Relaxed structures from a DFT study of RhF2 adsorbed on Al/Rh-terminated RhAl(110) precovered with 3.0 Cl per nm²

They can include metastable forms and reference structures, such as a clean host or a free molecule. Learned potentials proposed many of the starting structures, and made any amorphous part.

A slab (Al32Cl3F2Rh33), relaxed in rev-vdW-DF2 with the first 32 atoms held:
70
Lattice="10.3569 0 0 -3.4523 9.7646 0 0 0 22.5" pbc="T T F"
Rh 0.863 1.221 6
Al 3.452 1.221 6
Rh 6.042 1.221 6
Al 8.631 1.221 6
Al 0 3.662 6
Rh 2.589 3.662 6
Al 5.178 3.662 6
Rh 7.768 3.662 6
Rh -0.863 6.103 6
Al 1.726 6.103 6
Rh 4.315 6.103 6
Al 6.905 6.103 6
Al -1.726 8.544 6
Rh 0.863 8.544 6
Al 3.452 8.544 6
Rh 6.042 8.544 6
Al 0 0 8.114
Rh 2.589 0 8.114
Al 5.178 0 8.114
Rh 7.768 0 8.114
Rh -0.863 2.441 8.114
Al 1.726 2.441 8.114
Rh 4.315 2.441 8.114
Al 6.905 2.441 8.114
Al -1.726 4.882 8.114
Rh 0.863 4.882 8.114
Al 3.452 4.882 8.114
Rh 6.042 4.882 8.114
Rh -2.589 7.324 8.114
Al 0 7.324 8.114
Rh 2.589 7.324 8.114
Al 5.179 7.324 8.114
Rh 0.859 1.217 10.182
Al 3.454 1.224 10.211
Rh 6.041 1.22 10.226
Al 8.627 1.223 10.217
Al 0.003 3.651 10.248
Rh 2.589 3.661 10.174
Rh 7.768 3.662 10.226
Rh -0.865 6.103 10.213
Al 1.732 6.099 10.203
Rh 4.316 6.104 10.174
Al 6.902 6.101 10.211
Rh 0.862 8.546 10.213
Al 3.464 8.545 10.248
Rh 6.043 8.549 10.182
Al 5.147 3.684 10.272
Al -1.719 8.539 10.282
Rh 2.571 0.1 12.248
Rh 4.218 2.44 12.247
Rh 0.925 4.939 12.238
Rh 6.01 4.975 12.247
Rh 2.557 7.247 12.238
Rh 7.667 7.307 12.248
Rh 7.854 0.014 12.256
Rh 9.509 2.356 12.256
Al 6.783 2.528 12.347
Al 1.664 2.529 12.37
Al -1.591 4.832 12.389
Al 5.075 7.354 12.37
Al -3.383 9.715 12.392
Al 1.819 9.655 12.388
Al -0.066 7.37 12.567
Al 3.515 4.838 12.817
Cl 4.233 0.775 14.26
Cl 7.847 1.774 14.256
Cl 7.585 5.516 14.261
F -0.014 7.333 14.374
Rh 1.653 6.154 14.47
F 3.324 4.973 14.607

A slab (Al32Cl3F2Rh33), relaxed in rev-vdW-DF2 with the first 32 atoms held:
70
Lattice="10.3569 0 0 -3.4523 9.7646 0 0 0 22.5" pbc="T T F"
Rh 0.863 1.221 6
Al 3.452 1.221 6
Rh 6.042 1.221 6
Al 8.631 1.221 6
Al 0 3.662 6
Rh 2.589 3.662 6
Al 5.178 3.662 6
Rh 7.768 3.662 6
Rh -0.863 6.103 6
Al 1.726 6.103 6
Rh 4.315 6.103 6
Al 6.905 6.103 6
Al -1.726 8.544 6
Rh 0.863 8.544 6
Al 3.452 8.544 6
Rh 6.042 8.544 6
Al 0 0 8.114
Rh 2.589 0 8.114
Al 5.178 0 8.114
Rh 7.768 0 8.114
Rh -0.863 2.441 8.114
Al 1.726 2.441 8.114
Rh 4.315 2.441 8.114
Al 6.905 2.441 8.114
Al -1.726 4.882 8.114
Rh 0.863 4.882 8.114
Al 3.452 4.882 8.114
Rh 6.042 4.882 8.114
Rh -2.589 7.324 8.114
Al 0 7.324 8.114
Rh 2.589 7.324 8.114
Al 5.179 7.324 8.114
Rh 0.866 1.225 10.206
Al 3.463 1.226 10.248
Rh 6.036 1.214 10.199
Al 0.006 3.66 10.211
Rh 2.593 3.663 10.228
Al 5.177 3.659 10.214
Rh 7.769 3.656 10.179
Rh -0.858 6.106 10.185
Rh 4.31 6.09 10.198
Al 6.906 6.093 10.246
Al -1.724 8.542 10.205
Rh 0.869 8.548 10.208
Al 3.451 8.546 10.207
Rh 6.046 8.546 10.179
Al 8.65 1.21 10.276
Al 1.71 6.12 10.278
Rh 6.071 4.803 12.248
Rh 0.778 4.865 12.24
Rh 2.691 7.349 12.245
Rh -2.551 7.379 12.244
Rh -0.906 9.693 12.231
Rh 4.343 9.677 12.238
Al 6.98 2.375 12.35
Rh -0.879 2.527 12.252
Rh 4.417 2.46 12.253
Al 5.282 7.281 12.337
Al 1.822 2.329 12.387
Al 3.363 4.958 12.405
Al 8.578 4.962 12.37
Al 5.067 0.048 12.451
Al 10.297 0.029 12.688
Al 0.061 7.268 12.674
Cl 0.787 3.221 14.265
Cl 4.393 4.091 14.291
Cl 2.815 9.041 14.293
F -0.047 7.362 14.476
Rh -1.724 8.536 14.468
F -3.386 9.729 14.49

A slab (Al32Cl3F2Rh33), relaxed in rev-vdW-DF2 with the first 32 atoms held:
70
Lattice="10.3569 0 0 -3.4523 9.7646 0 0 0 22.5" pbc="T T F"
Rh 0.863 1.221 6
Al 3.452 1.221 6
Rh 6.042 1.221 6
Al 8.631 1.221 6
Al 0 3.662 6
Rh 2.589 3.662 6
Al 5.178 3.662 6
Rh 7.768 3.662 6
Rh -0.863 6.103 6
Al 1.726 6.103 6
Rh 4.315 6.103 6
Al 6.905 6.103 6
Al -1.726 8.544 6
Rh 0.863 8.544 6
Al 3.452 8.544 6
Rh 6.042 8.544 6
Al 0 0 8.114
Rh 2.589 0 8.114
Al 5.178 0 8.114
Rh 7.768 0 8.114
Rh -0.863 2.441 8.114
Al 1.726 2.441 8.114
Rh 4.315 2.441 8.114
Al 6.905 2.441 8.114
Al -1.726 4.882 8.114
Rh 0.863 4.882 8.114
Al 3.452 4.882 8.114
Rh 6.042 4.882 8.114
Rh -2.589 7.324 8.114
Al 0 7.324 8.114
Rh 2.589 7.324 8.114
Al 5.179 7.324 8.114
Rh 0.851 1.209 10.199
Al 3.449 1.225 10.21
Rh 6.03 1.216 10.197
Al 8.627 1.223 10.21
Al -0.008 3.656 10.25
Rh 2.584 3.663 10.171
Rh 7.768 3.674 10.197
Rh -0.866 6.103 10.22
Al 1.728 6.101 10.209
Rh 4.312 6.108 10.171
Al 6.9 6.105 10.211
Rh 0.861 8.547 10.22
Al 3.455 8.554 10.25
Rh 6.049 8.559 10.199
Al 5.148 3.684 10.274
Al -1.718 8.538 10.285
Rh 2.566 0.119 12.247
Rh 7.74 0.103 12.246
Rh 9.388 2.433 12.246
Rh 4.218 2.452 12.247
Rh 0.919 4.934 12.244
Rh 5.999 4.97 12.247
Rh 2.559 7.253 12.244
Rh 7.647 7.306 12.247
Al 1.644 2.529 12.333
Al 6.804 2.512 12.315
Al 5.069 7.372 12.333
Al -1.619 4.837 12.444
Al 1.804 9.679 12.444
Al -0.077 7.378 12.544
Al -3.372 9.708 12.47
Al 3.503 4.847 12.829
Cl 4.126 0.758 14.286
Cl 9.287 0.757 14.316
Cl 7.566 5.623 14.286
F -0.022 7.34 14.351
Rh 1.644 6.16 14.466
F 3.314 4.98 14.618

A slab (Al32Cl3Rh32), relaxed in rev-vdW-DF2 with the first 32 atoms held:
67
Lattice="10.3569 0 0 -3.4523 9.7646 0 0 0 22.5" pbc="T T F"
Rh 0.863 1.221 6
Al 3.452 1.221 6
Rh 6.042 1.221 6
Al 8.631 1.221 6
Al 0 3.662 6
Rh 2.589 3.662 6
Al 5.178 3.662 6
Rh 7.768 3.662 6
Rh -0.863 6.103 6
Al 1.726 6.103 6
Rh 4.315 6.103 6
Al 6.905 6.103 6
Al -1.726 8.544 6
Rh 0.863 8.544 6
Al 3.452 8.544 6
Rh 6.042 8.544 6
Al 0 0 8.114
Rh 2.589 0 8.114
Al 5.178 0 8.114
Rh 7.768 0 8.114
Rh -0.863 2.441 8.114
Al 1.726 2.441 8.114
Rh 4.315 2.441 8.114
Al 6.905 2.441 8.114
Al -1.726 4.882 8.114
Rh 0.863 4.882 8.114
Al 3.452 4.882 8.114
Rh 6.042 4.882 8.114
Rh -2.589 7.324 8.114
Al 0 7.324 8.114
Rh 2.589 7.324 8.114
Al 5.179 7.324 8.114
Rh 0.864 1.219 10.188
Al 3.452 1.221 10.227
Rh 6.035 1.223 10.228
Al 8.626 1.224 10.221
Rh 2.598 3.658 10.18
Rh 7.763 3.667 10.228
Rh -0.875 6.102 10.195
Al 1.727 6.102 10.215
Rh 4.322 6.096 10.18
Al 6.904 6.103 10.227
Rh 6.043 8.544 10.188
Rh 0.86 8.556 10.195
Al 0.006 3.658 10.251
Al 5.161 3.674 10.27
Al -1.724 8.543 10.278
Al 3.458 8.54 10.251
Rh 0.885 4.923 12.233
Rh 2.558 7.289 12.232
Rh 7.84 0.014 12.261
Rh 2.578 0.073 12.271
Rh 4.21 2.441 12.273
Rh 9.505 2.368 12.261
Al 6.787 2.525 12.349
Rh 6.007 4.982 12.274
Rh 7.696 7.31 12.271
Al 1.652 2.508 12.388
Al -1.614 4.839 12.41
Al -0.018 7.337 12.396
Al 5.09 7.371 12.388
Al -3.387 9.719 12.391
Al 1.805 9.674 12.41
Al 3.456 4.88 12.458
Cl 4.21 0.8 14.294
Cl 7.866 1.76 14.255
Cl 7.554 5.53 14.294
